Simulation summary

r2SCAN+rVV10 run on CrTeBr in P3m1, #156 finished: mean Cr spin moment together with the spin it induces in its surroundings = 3 Bohr magnetons